DFT results

When neutral Pt on the Hf site (site 1 of 2) in a sheet of Hf3PtS8 (36-atom cell) is calculated with DFT-HSE06, the electron affinity (EA) is 4.74 eV.

We ran r2SCAN+D3(BJ) on a sheet of SnGeSe4 (P2/m, monoclinic) (1 layer) and found that its electron affinity (EA) is 5.58 eV.

When the (100) surface of InGa2As2Sb (I-4m2) (10.5 Å film) is calculated with DFT-HSE06, the electron affinity (EA) is 3.92 eV.

When a (010) slab of In3PSb2 (Cm, monoclinic) (13.4 Å film) is calculated with optPBE-vdW, the electron affinity (EA) is 4.28 eV.

When a (010) slab of LiCNS (Pnma, orthorhombic) (9.1 Å film) is calculated with PBEsol+D3(BJ), the electron affinity (EA) is 1.94 eV.

When a (010) slab of MgCdZnTe3 (Cm, monoclinic) (6.7 Å film) is calculated with DFT-PBEsol, the electron affinity (EA) is 3.61 eV.

We ran DFT-r2SCAN on a (110) film of Ga2NP (about 9 Å thick (on the ordered crystal's own axes), with As for the outermost P) and found that its electron affinity (EA) is 3.78 eV.

When the (010) surface of AgHg2InS4 (Cm) (6.2 Å film) is calculated with MS-PBEl, the electron affinity (EA) is 3.87 eV.